First-principles data

According to rSCAN, ZrTiSi2 (Pm, no. 6) has a DOS within ~0.4 eV of E_F of 0.332 states/eV per atom.

According to PW91, RuCo2Ni2Si10 (I4mm, no. 107) (-2.25% biaxial strain in the (001) plane, other dimensions held) has a DOS within ~0.4 eV of E_F of 0.265 states/eV per atom.

According to PBEsol, SnSi7C4Ge4 (P3m1, no. 156) (at 10 GPa) (remark: doubtful: the cells may differ in a second way, such as a distortion that only some of them made, so their differences needn't come from the stated change) has a DOS within ~0.4 eV of E_F of 0.283 states/eV per atom.

At the PBE level, Ni (Fm-3m, no. 225) (spins alternating (001) planes) (remark: doubtful: the average over energy may be far from the value at the Fermi level itself, and can even change the other way) shows a DOS within ~0.4 eV of E_F of 2.114 states/eV per atom.

At the GFN1-xTB (tight binding) level, Mo6LiS8 (R-3, no. 148) shows a DOS within ~0.4 eV of E_F of 0.718 states/eV per atom.

At the PBE+D3(BJ)+U level, SrEu (Cmmm, no. 65) (+4.5% shear strain between [010] and [001]) shows a DOS within ~0.4 eV of E_F of 1.080 states/eV per atom and a maximum local spin moment of 6.838 μB.

According to optB88-vdW, MgCo6Ge3Si3 (P-6m2, no. 187) has a DOS within ~0.4 eV of E_F of 0.522 states/eV per atom.

At the PBEsol level, Sr2Pd5Cd5 (P-6m2) (+2.4% biaxial strain in the (0001) plane) shows a DOS within ~0.4 eV of E_F of 0.420 states/eV per atom and a half-trace of the in-plane stress tensor (compression negative) of 2.601 GPa.

According to PBEsol, Nb2MoWFe8 (P3m1, no. 156) (remark: doubtful) has a DOS within ~0.4 eV of E_F of 1.249 states/eV per atom, a degree of spin polarisation around E_F of 5.89 % and a maximum local spin moment of 0.997 μB.

As measured, MnFe2O4 (Fd-3m) has an ordered moment of 4.6 μB (spinel, powder, for Mn, 4.2 K, mean over tetrahedral A site, about 81% Mn, rest Fe, neutron diffraction). At the r²SCAN level, spinel MnFe2O4 (Fd-3m) shows a DOS within ~0.4 eV of E_F of 0.131 states/eV per atom, a degree of spin polarisation around E_F of -99.61 % and a maximum local spin moment of 4.115 μB.

At the PBE level, HfZr2NbO8 (Pmm2, no. 25) (+1.6% uniaxial strain along [001], other dimensions held) (remark: doubtful) shows a DOS within ~0.4 eV of E_F of 0.261 states/eV per atom.

At the r²SCAN level, Si7C3Ge4 (Imm2) shows a DOS within ~0.4 eV of E_F of 0.085 states/eV per atom.

At the PBEsol level, L10 NiPt (P4/mmm) (spins alternating (001) planes) (remark: doubtful) shows a DOS within ~0.4 eV of E_F of 1.725 states/eV per atom.

At the r²SCAN level, Hf5TiC2N4 (P-3m1, no. 164) shows a DOS within ~0.4 eV of E_F of 0.256 states/eV per atom.

At the rSCAN level, Hf4AlN3 (P6_3/mmc, no. 194) shows a DOS within ~0.4 eV of E_F of 0.212 states/eV per atom.

At the PBEsol level, MoFeNi2 (Pmmm, no. 47) shows a DOS within ~0.4 eV of E_F of 0.977 states/eV per atom and a maximum local spin moment of 2.255 μB.

According to PBE+D3(BJ), Ta4SnSe10 (R3m, no. 160) has a DOS within ~0.4 eV of E_F of 0.624 states/eV per atom.

At the LDA level, GeGa4Te7 (P-3m1, no. 164) shows a DOS within ~0.4 eV of E_F of 0.467 states/eV per atom.

At the r²SCAN level, Au2CuSn3 (P-3m1, no. 164) (+2% uniaxial strain along [1-100]) shows a DOS within ~0.4 eV of E_F of 0.328 states/eV per atom.

At the PBE level, orthorhombic LaTiO3 (Pnma, no. 62) shows a DOS within ~0.4 eV of E_F of 0.473 states/eV per atom.

At the r²SCAN level, Y3Sc2InAs6 (P3m1, no. 156) shows a DOS within ~0.4 eV of E_F of 0.135 states/eV per atom, an isotropic shear modulus μ (Hill approximation) of 47.47 GPa, a Hill-averaged Young's modulus of 119.6 GPa, an elastic tensor component C11 of 150.3 GPa, an elastic tensor component C12 of 46.20 GPa and an elastic tensor component C13 of 52.93 GPa.

According to LDA, RuTiV2O8 (Imm2, no. 44) has a DOS within ~0.4 eV of E_F of 0.334 states/eV per atom.

At the rSCAN level, AuPdSn2 (P-31m, no. 162) (remark: doubtful) shows a DOS within ~0.4 eV of E_F of 0.337 states/eV per atom.

At the SCAN level, Mo6Cu7 (R-3m) shows a DOS within ~0.4 eV of E_F of 0.747 states/eV per atom.

According to PBE, CoNi4Si10 (I4/mmm, no. 139) (+1% biaxial strain in the (001) plane) has a DOS within ~0.4 eV of E_F of 0.252 states/eV per atom, an energy relative to the unstrained structure of 1.043 meV/atom and a half-trace of the in-plane stress tensor (compression negative) of 1.463 GPa.

At the PBEsol level, Ir3Ge7 (Im-3m, no. 229) (-1% uniaxial strain along [001]) shows a DOS within ~0.4 eV of E_F of 0.196 states/eV per atom, an energy relative to the unstrained structure of 1.320 meV/atom and a uniaxial stress (tension positive) of -2.446 GPa.

At the PBEsol level, CuTiS2 (R-3m, no. 166) (on the lattice of CuCrS2) shows a DOS within ~0.4 eV of E_F of 0.537 states/eV per atom.

According to r²SCAN, HfTa3Cr2C6 (C2, no. 5) (spins ferromagnetic) has a DOS within ~0.4 eV of E_F of 0.244 states/eV per atom, a degree of spin polarisation around E_F of 9.23 % and a maximum local spin moment of 2.524 μB.

At the PBEsol level, SrLa2Hf3O9 (P-3m1) (on the lattice of SrLa2Ti3O9) shows a DOS within ~0.4 eV of E_F of 0.334 states/eV per atom.

At the PBEsol level, PdNiAuZn (P4222) shows a DOS within ~0.4 eV of E_F of 0.684 states/eV per atom and a relative energy E_rel (reference: F-43m ordering) of 9.190 meV/atom.

At the rev-vdW-DF2 level, WHf2ZrS5Se3 (Pm, no. 6) shows a DOS within ~0.4 eV of E_F of 0.414 states/eV per atom.

At the PBEsol level, Ta2WC3 (C2/m, no. 12) (+1.2% uniaxial strain along [010]) shows a DOS within ~0.4 eV of E_F of 0.363 states/eV per atom and a uniaxial stress (tension positive) of 5.611 GPa.